## Ge2SiN4 (Cc)
GGA-PBE results
remark: doubtful
harmonic average of the effective mass of holes over crystal directions: 1.338 m_e

## brannerite-type zinc metavanadate (C2/m), ε_[010] = -2.4%, uniaxial
DFT-LDA results
harmonic average of the effective mass of holes over crystal directions: 1.123 m_e
total energy per atom referenced to zero strain: 3.763 meV atom⁻¹
σ_uniaxial (tensile > 0): -4.665 GPa

## SrCaCd4As4 (C2/m)
BLYP results
remark: doubtful: the gap is so narrow that the bands may be inverted
harmonic average of the effective mass of holes over crystal directions: 0.068 m_e

## ordered Mg0.5Zn0.5Cl2 (P-4m2), ε_[110] = +1%, uniaxial
LAK results
remark: doubtful
harmonic average of the effective mass of holes over crystal directions: 1.781 m_e

## ScNiAs (F-43m)
DFT-LDA results
harmonic average of the effective mass of holes over crystal directions: 0.320 m_e
Voigt–Reuss–Hill shear modulus: 79.87 GPa
Young's modulus E in the Hill approximation: 201.5 GPa
elastic constant C11: 240.4 GPa
elastic constant C12: 90.70 GPa

## zirconium orthogermanate (P-4m2)
DFT-LDA results
remark: doubtful
harmonic average of the effective mass of holes over crystal directions: 1.530 m_e

## Ti2N2O (Cmc2_1)
GGA-PBE results
remark: doubtful
harmonic average of the effective mass of holes over crystal directions: 1.814 m_e

## ordered BeSe0.25Te0.75 (P-4m2)
rVV10 results
harmonic average of the effective mass of holes over crystal directions: 0.301 m_e

## W3MoSe8 (Pmm2), +1.2% uniaxial strain along [010]
GFN1-xTB (tight binding) results
harmonic average of the effective mass of holes over crystal directions: 0.922 m_e
total energy per atom referenced to zero strain: 0.616 meV atom⁻¹
σ_uniaxial (tensile > 0): 0.841 GPa

## ordered Cs0.5Rb0.5Cl0.5I0.5 (P4mm), under biaxial strain of -2.4% in the (001) plane
GGA-PBEsol results
remark: doubtful
harmonic average of the effective mass of holes over crystal directions: 1.141 m_e

## rhombohedral barium metatitanate, under biaxial strain of -1.2% in the (0001) plane
DFT-LDA results
harmonic average of the effective mass of holes over crystal directions: 1.094 m_e
total energy per atom referenced to zero strain: 4.640 meV atom⁻¹
mean biaxial stress (tension positive): -4.812 GPa

## ordered Mg0.5Cd0.5Te (P3m1), at 8 gigapascals
GLLB-SC results
harmonic average of the effective mass of holes over crystal directions: 0.384 m_e